First-principles data

r2SCAN gives LiNi₄Si (Cmmm, #65) a λ × mean-squared phonon energy from r2SCAN (SOC correction included, if any) of 103 meV², a r2SCAN logarithmically averaged phonon energy ħω_log, with the spin-orbit coupling correction if any of 21.3 meV and a depairing critical current density in the clean limit of 0.00 MA/cm². r2SCAN gives Ca₃Al₂Ge₂ (Immm, #71) a λ × mean-squared phonon energy from r2SCAN (SOC correction included, if any) of 120 meV², a r2SCAN logarithmically averaged phonon energy ħω_log, with the spin-orbit coupling correction if any of 17.5 meV and a depairing critical current density in the clean limit of 0.00 MA/cm². r2SCAN gives ScZr₇ (Immm, #71) a λ × mean-squared phonon energy from r2SCAN (SOC correction included, if any) of 85 meV² and a r2SCAN logarithmically averaged phonon energy ħω_log, with the spin-orbit coupling correction if any of 14.7 meV. r2SCAN gives Sc5Si3 (P63/mcm) a λ × mean-squared phonon energy from r2SCAN (SOC correction included, if any) of 185 meV² and an ω_log of 20.1 meV. r2SCAN predicts that Sr₃In₂Ge (Cmcm, #63) has a λ × mean-squared phonon energy from r2SCAN (SOC correction included, if any) of 31 meV² and a r2SCAN logarithmically averaged phonon energy ħω_log, with the spin-orbit coupling correction if any of 8.5 meV. Eliashberg theory (on r2SCAN's linear response, with PBEsol's spin-orbit correction) gives MgHf₃N₄ (Pm3̄m, #221) a λ × mean-squared phonon energy from r2SCAN (SOC correction included, if any) of 925 meV² and a r2SCAN logarithmically averaged phonon energy ħω_log, with the spin-orbit coupling correction if any of 28.0 meV. r2SCAN predicts that Sr₂RhGa (R3m, #160) has a λ × mean-squared phonon energy from r2SCAN (SOC correction included, if any) of 43 meV² and a r2SCAN logarithmically averaged phonon energy ħω_log, with the spin-orbit coupling correction if any of 9.1 meV. Eliashberg theory (on r2SCAN's linear response, with PBEsol's spin-orbit correction) predicts that Th2PbC (R-3m) has a λ × mean-squared phonon energy from r2SCAN (SOC correction included, if any) of 243 meV² and an ω_log of 8.0 meV. Eliashberg theory (on r2SCAN's linear response, with PBEsol's spin-orbit correction) predicts that Ra₃BiO (Pm3̄m, #221) has a λ × mean-squared phonon energy from r2SCAN (SOC correction included, if any) of 52 meV² and a r2SCAN logarithmically averaged phonon energy ħω_log, with the spin-orbit coupling correction if any of 7.0 meV. r2SCAN gives D019 Mg₀.₂₅Cd₀.₇₅ a λ × mean-squared phonon energy from r2SCAN (SOC correction included, if any) of 58 meV², a r2SCAN logarithmically averaged phonon energy ħω_log, with the spin-orbit coupling correction if any of 9.0 meV and a depairing critical current density in the clean limit of 0.00 MA/cm². r2SCAN gives rock-salt yttrium arsenide (Fm3̄m, #225) a λ × mean-squared phonon energy from r2SCAN (SOC correction included, if any) of 41 meV² and an ω_log of 19.3 meV. Eliashberg theory (on r2SCAN's linear response, with PBEsol's spin-orbit correction) gives YCuSb₂ (P4/nmm, #129) a λ × mean-squared phonon energy from r2SCAN (SOC correction included, if any) of 74 meV² and an ω_log of 10.2 meV. Eliashberg theory (on r2SCAN's linear response, with PBEsol's spin-orbit correction) predicts that Li₂LaAu (Pmmn, #59) has a λ × mean-squared phonon energy from r2SCAN (SOC correction included, if any) of 118 meV² and a r2SCAN logarithmically averaged phonon energy ħω_log, with the spin-orbit coupling correction if any of 8.5 meV. Eliashberg theory (on r2SCAN's linear response, with PBEsol's spin-orbit correction) gives Ac4N3 (R-3m) a λ × mean-squared phonon energy from r2SCAN (SOC correction included, if any) of 200 meV² and a r2SCAN logarithmically averaged phonon energy ħω_log, with the spin-orbit coupling correction if any of 14.9 meV. r2SCAN predicts that La₅As₄S (Immm, #71) has a λ × mean-squared phonon energy from r2SCAN (SOC correction included, if any) of 57 meV² and a r2SCAN logarithmically averaged phonon energy ħω_log, with the spin-orbit coupling correction if any of 16.6 meV. Eliashberg theory (on r2SCAN's linear response, with PBEsol's spin-orbit correction) predicts that Ac₂Hg₂Sn₃ (C2/m, #12) has a λ × mean-squared phonon energy from r2SCAN (SOC correction included, if any) of 34 meV² and a r2SCAN logarithmically averaged phonon energy ħω_log, with the spin-orbit coupling correction if any of 6.7 meV. r2SCAN gives Ti₅NbC₅ (C2/m, #12) a λ × mean-squared phonon energy from r2SCAN (SOC correction included, if any) of 839 meV², a r2SCAN logarithmically averaged phonon energy ħω_log, with the spin-orbit coupling correction if any of 42.3 meV and a superconducting thermodynamic critical field Bc at T = 0 K of 0 mT. r2SCAN predicts that fluorite-type nickel disilicide has a λ × mean-squared phonon energy from r2SCAN (SOC correction included, if any) of 209 meV² and a r2SCAN logarithmically averaged phonon energy ħω_log, with the spin-orbit coupling correction if any of 20.2 meV. r2SCAN gives Pr₄GaSe₃ (Pm3̄m, #221) a λ × mean-squared phonon energy from r2SCAN (SOC correction included, if any) of 42 meV² and an ω_log of 13.6 meV. Eliashberg theory (on r2SCAN's linear response, with PBEsol's spin-orbit correction) gives Ta₅W₄ (I4/mmm, #139) a λ × mean-squared phonon energy from r2SCAN (SOC correction included, if any) of 126 meV² and a r2SCAN logarithmically averaged phonon energy ħω_log, with the spin-orbit coupling correction if any of 15.8 meV. Eliashberg theory (on r2SCAN's linear response, with PBEsol's spin-orbit correction) gives TaNb2Mo2 (Cmcm) a λ × mean-squared phonon energy from r2SCAN (SOC correction included, if any) of 204 meV² and a r2SCAN logarithmically averaged phonon energy ħω_log, with the spin-orbit coupling correction if any of 15.7 meV. Eliashberg theory (on r2SCAN's linear response, with PBEsol's spin-orbit correction) predicts that ThWSi2 (Pnma) has a λ × mean-squared phonon energy from r2SCAN (SOC correction included, if any) of 297 meV² and an ω_log of 12.5 meV. r2SCAN predicts that YMgIn (P63/mmc) has a λ × mean-squared phonon energy from r2SCAN (SOC correction included, if any) of 36 meV² and a r2SCAN logarithmically averaged phonon energy ħω_log, with the spin-orbit coupling correction if any of 14.1 meV. r2SCAN gives Sc₅S₇ (C2/m, #12) a λ × mean-squared phonon energy from r2SCAN (SOC correction included, if any) of 194 meV² and an ω_log of 24.5 meV.